Calculated properties

Task: estimate the r2SCAN result for Si-for-Al substitution at the CSL interface of RuAl(110) and WC-type TaN(0001) (Ta-terminated) (1.51 nm² of interface per solute atom, surface cell ratio 6:10, relative rotation 24.7°, residual TaN strain 1.6% / -0.5%) (remark: not checked against measurements; an idealized interface, with no sites tried inside the TaN; the host has moments that may be an artifact; may not be fully relaxed; the conductor would break within itself first).
Answer: free-surface segregation energy from a substitutional site in bulk RuAl (negative if bound) (solute on the TaN fracture surface) 2.86 eV

Task: estimate the r2SCAN result for Cl substituting for Al at the coincidence interface of RuAl(110) with Ti(0001) (one solute atom per 1.26 nm², matched at 10:18 surface cells, rotated by 5.3°, Ti strained by -2.2% and -4.2%) (remark: not checked against measurements; an idealized interface, with no sites tried inside the Ti; the conductor would break within itself first).
Answer: free-surface segregation energy from a substitutional site in bulk RuAl (negative if bound) (solute on the RuAl fracture surface) -3.76 eV

Q: What does r2SCAN give for Cl substituting for Ru at the coincidence interface of RuAl(110) with N-terminated TiN(111) (one solute atom per 1.64 nm², matched at 13:21 surface cells, rotated by 11.3°, TiN strained by 1.7% and -1.2%) (remark: not checked against measurements; an idealized interface, with no sites tried inside the TiN; the host has moments that may be an artifact)?
A: The free-surface segregation energy from a substitutional site in bulk RuAl (negative if bound) (solute on the RuAl fracture surface) is -4.68 eV.

Task: estimate the r2SCAN result for Cu on the Ru site at the coincidence interface between RuAl(110) and Si-terminated 3C-SiC(111) (1.64 nm² of interface per solute atom, surface cell ratio 13:20, relative rotation 16.1°, residual SiC strain 0.8% / -1.3%) (remark: not checked against measurements; an idealized interface, with no sites tried inside the SiC; the host has moments that may be an artifact).
Answer: free-surface segregation energy from a substitutional site in bulk RuAl (negative if bound) (solute on the RuAl fracture surface) -0.48 eV